Computed values

Sc4IrCo2 [No. 166], neutral antisite Co on the Ir sublattice (Co_Ir), 28-atom simulation cell, with respect to the elemental phases by hybrid DFT (HSE06) (remark: doubtful: it includes the strain energy of another functional's geometry) => energy of formation 2.27 eV